Simulation summary

PrMg (Pm-3m) / DFT (r2SCAN) / superconducting transition temperature for μ* = 0.10 without 4f moments: 1.7 K / superconducting transition temperature for μ* = 0.16 without 4f moments: 0.63 K
NdMgPt (P-62m) / DFT (r2SCAN) / superconducting transition temperature for μ* = 0.10 without 4f moments: 4.7 K / superconducting transition temperature for μ* = 0.16 without 4f moments: 2.6 K
hexagonal Ni4HoB (P6/mmm, no. 191) / DFT (r2SCAN) / superconducting transition temperature for μ* = 0.10 without 4f moments: 0.00 K / superconducting transition temperature for μ* = 0.16 without 4f moments: 0.00 K
TbPdGa (Pnma) / DFT (r2SCAN) / superconducting transition temperature for μ* = 0.10 without 4f moments: 1.8 K / superconducting transition temperature for μ* = 0.16 without 4f moments: 0.70 K
orthorhombic Zn2Dy (Imma, no. 74) / DFT (r2SCAN) / superconducting transition temperature for μ* = 0.10 without 4f moments: 1.3 K / superconducting transition temperature for μ* = 0.16 without 4f moments: 0.37 K
SmNi2As2 (P4/nmm) / DFT (r2SCAN) / superconducting transition temperature for μ* = 0.10 without 4f moments: 1.1 K / superconducting transition temperature for μ* = 0.16 without 4f moments: 0.30 K
PrOs2Si2 (I4/mmm) / DFT (r2SCAN) / superconducting transition temperature for μ* = 0.10 without 4f moments: 0.00 K / superconducting transition temperature for μ* = 0.16 without 4f moments: 0.00 K
hexagonal PtDyAs (P6_3/mmc, no. 194) / DFT (r2SCAN) / superconducting transition temperature for μ* = 0.10 without 4f moments: 0.00 K / superconducting transition temperature for μ* = 0.16 without 4f moments: 0.00 K
PrAl2Si2 (P-3m1) / DFT (r2SCAN) / superconducting transition temperature for μ* = 0.10 without 4f moments: 0.00 K / superconducting transition temperature for μ* = 0.16 without 4f moments: 0.00 K
orthorhombic CoTbSi2 (Cmcm, no. 63) / DFT (r2SCAN) / superconducting transition temperature for μ* = 0.10 without 4f moments: 2.0 K / superconducting transition temperature for μ* = 0.16 without 4f moments: 0.55 K
tetragonal PbPd2Sm2 (P4/mbm, no. 127) / DFT (r2SCAN) / superconducting transition temperature for μ* = 0.10 without 4f moments: 0.43 K / superconducting transition temperature for μ* = 0.16 without 4f moments: 0.00 K
cubic Laves phase Ir2Ho / DFT (r2SCAN) / superconducting transition temperature for μ* = 0.10 without 4f moments: 0.24 K / superconducting transition temperature for μ* = 0.16 without 4f moments: 0.00 K
SmAu2Si2 (I4/mmm) / DFT (r2SCAN) / superconducting transition temperature for μ* = 0.10 without 4f moments: 0.25 K / superconducting transition temperature for μ* = 0.16 without 4f moments: 0.00 K
orthorhombic PbNi2Ho2 (Cmmm, no. 65) / DFT (r2SCAN) / superconducting transition temperature for μ* = 0.10 without 4f moments: 0.44 K / superconducting transition temperature for μ* = 0.16 without 4f moments: 0.00 K
tetragonal Ni2PrB2C (I4/mmm, no. 139) / DFT (r2SCAN) / superconducting transition temperature for μ* = 0.10 without 4f moments: 0.43 K / superconducting transition temperature for μ* = 0.16 without 4f moments: 0.00 K
TbCuSb2 (P4/nmm) / DFT (r2SCAN) / superconducting transition temperature for μ* = 0.10 without 4f moments: 0.51 K / superconducting transition temperature for μ* = 0.16 without 4f moments: 0.00 K
tetragonal Zn12Dy (I4/mmm, no. 139) / DFT (r2SCAN) / superconducting transition temperature for μ* = 0.10 without 4f moments: 0.00 K / superconducting transition temperature for μ* = 0.16 without 4f moments: 0.00 K
hexagonal SnIrTm (P-62m, no. 189) / DFT (r2SCAN) / superconducting transition temperature for μ* = 0.10 without 4f moments: 2.3 K / superconducting transition temperature for μ* = 0.16 without 4f moments: 0.97 K
orthorhombic SnPtTb (Pnma, no. 62) / DFT (r2SCAN) / superconducting transition temperature for μ* = 0.10 without 4f moments: 0.93 K / superconducting transition temperature for μ* = 0.16 without 4f moments: 0.23 K
orthorhombic PtDySi (Pnma, no. 62) / DFT (r2SCAN) / superconducting transition temperature for μ* = 0.10 without 4f moments: 1.9 K / superconducting transition temperature for μ* = 0.16 without 4f moments: 0.62 K
tetragonal InPd2Sm2 (P4/mbm, no. 127) / DFT (r2SCAN) / superconducting transition temperature for μ* = 0.10 without 4f moments: 1.0 K / superconducting transition temperature for μ* = 0.16 without 4f moments: 0.28 K
Tb3Cu4Si4 (Immm) / DFT (r2SCAN) / superconducting transition temperature for μ* = 0.10 without 4f moments: 0.00 K / superconducting transition temperature for μ* = 0.16 without 4f moments: 0.00 K
rhombohedral Al6PtTb2Si4 (R-3m, no. 166) / DFT (r2SCAN) / superconducting transition temperature for μ* = 0.10 without 4f moments: 0.00 K / superconducting transition temperature for μ* = 0.16 without 4f moments: 0.00 K
tetragonal Pt3PrB (P4mm, no. 99) / DFT (r2SCAN) / superconducting transition temperature for μ* = 0.10 without 4f moments: 0.00 K / superconducting transition temperature for μ* = 0.16 without 4f moments: 0.00 K